compound; system; functional; remark; result
vacuum-separated HfO2 (100) slab containing 4 cation planes and constructed from the non-centrosymmetric orthorhombic structure (space group Pca2_1); polar axis c, with 2 H2O taken up on each face per 25 Å² cell; LDA on r2SCAN+rVV10 geometries; the same calculation in r2SCAN+rVV10 missed its lab check; "surface energy (mean of both faces, relative to the crystal and free H2O at 0 K) -0.42 J/m2; energy change from the bare film (per H2O taken up, negative if favorable) -1.818 eV"
a free-standing (101) film of 5 cation layers cut from tetragonal (P42/nmc) Hf0.5Zr0.5O2; indexed on a 3.6 × 3.6 × 5.2 Å cell, Hf and Zr in alternate planes, with 1 HCl taken up on each face per 45 Å² cell; one-shot HSE06 on r2SCAN+rVV10 orbitals and geometries; not checked against measurements; "surface energy (mean of both faces, relative to the crystal and free HCl at 0 K) 0.49 J/m2; energy relative to the bulk monoclinic (P21/c) phase and free HCl at 0 K 264.3 meV per cation; energy of the crystal that it was cut from relative to the bulk monoclinic (P21/c) phase 125.9 meV per cation; energy change from the bare film (per HCl taken up, negative if favorable) -1.936 eV"
vacuum-separated ZrO2 (010) slab containing 4 cation planes and constructed from the non-centrosymmetric orthorhombic structure (space group Pca2_1); polar axis c, in-plane lattice relaxed, with areas as cut, bare; PBEsol on r2SCAN+rVV10 geometries; not checked against measurements; "surface energy (mean of both faces) 1.67 J/m2; energy relative to the bulk monoclinic (P21/c) phase 748.8 meV per cation; energy of the crystal that it was cut from relative to the bulk monoclinic (P21/c) phase 52.3 meV per cation; magnitude of the difference between its faces' vacuum levels 0.00 eV"